| Crystal | Symmetry | Case | Functional | Remark | Result |
|---|---|---|---|---|---|
| cubic Y₂O₃ | Ia3̄ | Zr replacing Y adjacent to Ca replacing Y, charge -1, spin 1/2, on the Y site with 6 O at a mean 2.28 Å and the Y site with 6 O at a mean 2.28 Å, about C1 symmetry, nucleus: Zr with 6 O at 2.14 to 2.29 Å, part of the defect and with the most spin | PBEsol on HSE06 geometries | not checked against measurements | quadrupolar coupling constant of ⁹¹Zr -25.8 MHz |
| monoclinic HfO2 | P21/c | Sr on Hf's site next to a vacancy of O, in its lowest form at each charge | DFT (r2SCAN) | not checked against measurements | acceptor level (−/0) above Ev 3.55 eV; pressure derivative of the (0/-1) level position above the valence-band maximum 2 meV/GPa; d[EC − ε(0/-1)]/dP 3 meV/GPa |
| amorphous indium gallium zinc oxide with an atomic ratio of In:Ga:Zn = 1:3:6 | - | Ga atom (bonded to 4 O; 3.30 Å from the defect) at interstitial H (charge -1; as a hydroxyl; nearest metals Ga at 2.5 Å, Zn at 2.7 Å, Ga at 2.8 Å, Zn at 2.9 Å and In at 2.9 Å) | HSE06 on r2SCAN geometries | such values missed their lab check; a learned potential made the glass; metals trap two of the electrons, and in HSE06 such forms are almost never as stable as charge +1; includes a lasting rearrangement of the glass | nuclear quadrupole coupling constant C_Q of ⁷¹Ga -16.5 MHz |
| the aqueous cleavage of the Si-O bond of Si(CH3)(OH)2-OSi(OH)3 (a cluster model of a low-k organosilicate) by water (helped by NH3) | - | 3 further explicit waters, etchant at 1 mol/L, associative path | r2SCAN-D4/SMD//B3LYP-D4 | this method missed its lab check | complexation free energy at 25 °C (reactant complex minus separated reactants) -7.1 kJ/mol; G(TS1) − G(separated reactants) for Si–O formation at 25 °C 52.9 kJ/mol; Gibbs free energy of the intermediate (adduct) relative to the separated reactants at 25 °C 48.8 kJ/mol; Gibbs free energy change ΔG on going from the separated reactants to the second TS (Si–O scission) at 25 °C 64.4 kJ/mol; Gibbs free energy of the product complex relative to the separated reactants at 25 °C 9.4 kJ/mol |